Simulation summary

PBE run on KPt2Si2 (I4/mmm) finished: energy of formation = -0.5 eV per atom
r2SCAN run on HfHg2B (P-3m1, no. 164) finished: energy of formation = -0.4 eV per atom
r2SCAN+rVV10 run on PbGeS2 (P-1, no. 2) finished: energy of formation = -0.5 eV per atom
a fit to the RPA's screening (on r2SCAN's bands) run on Cs3MgCl5 (I4/mcm, no. 140) finished: inverse range of the screening = 1.24 Å⁻¹